DFT results

* AuSn4P2 (C2/m): SG4 volume 23.7 Å³ per atom
* Pd2CoSn4 (C2/m), +3% biaxial strain in the (001) plane: TASK theoretical band gap 0.00 eV